Computed values

DFT (PBEsol) predicts that the (110) surface of CaV3O8 [C2/m] (9.3 Å film) has a maximum spin magnetic moment on a single atom of 0.559 μ_B. DFT (r2SCAN) gives a (100)-oriented BaCoO₃ surface [#63] (5.7 Å thin film) a maximum spin magnetic moment on a single atom of 2.006 μ_B. HSE12 gives V₂MnBr₆ [#12] (remark: not the ground state) a maximum spin magnetic moment on a single atom of 4.594 μ_B. AM05 gives Rb₂CoNi₂S₄ [#69] a maximum spin magnetic moment on a single atom of 0.869 μ_B. rVV10+U predicts that CsMnBiCl₆ [#149] has a maximum spin magnetic moment on a single atom of 4.601 μ_B. DFT (LDA) predicts that a neutral H-site vacancy (VH) in a sheet of LiH₂N (48-atom simulation cell) (remark: doubtful: the result may have an error that comes from the set-up or the analysis) has a maximum spin magnetic moment on a single atom of 0.288 μ_B. DFT (r2SCAN) gives an As-for-S substitution (AsS) (next to 4 Bi) in SrBi₂S₄ [#63] (1-in-16 replacement) (remark: doubtful: differences from other cells or methods may come from unequal k-meshes, smearings or other settings) a maximum spin magnetic moment on a single atom of 0.579 μ_B. DFT (r2SCAN) gives Au substituting for Mg in MgBi2O6 [P42/mnm] (1 in 4) a maximum spin magnetic moment on a single atom of 0.452 μ_B. DFT (r2SCAN) gives Cs2TlTiCl6 [R-3] a maximum spin magnetic moment on a single atom of 0.875 μ_B. HSEsol gives a (100)-oriented GdZnAsO surface [#129] (7.9 Å thin film) a maximum spin magnetic moment on a single atom of 6.860 μ_B. DFT (r2SCAN) predicts that a (11-20) film of RbMgCrBr₆ (thickness of about 10 Å, with substitution of the outermost Br by I) has a maximum spin magnetic moment on a single atom of 3.006 μ_B. vdW-DF-cx predicts that a (11-20)-oriented NiCuF₆ surface [#148] (7.3 Å thin film) (remark: doubtful) has a maximum spin magnetic moment on a single atom of 1.695 μ_B.